crystal & space group & method & result \\
\hline
Cr1 Cs1 Te2 & R3m, No. 160 & r²SCAN+rVV10 & sizes of spin moments (with spin-orbit coupling, Cr) 3.26 μB; sizes of spin moments (with spin-orbit coupling, Te) 0.15 μB \\
Cs4 Sn2 Te7 & C2/c, No. 15 & r²SCAN+rVV10 & distance to the next valence band 0.00 eV \\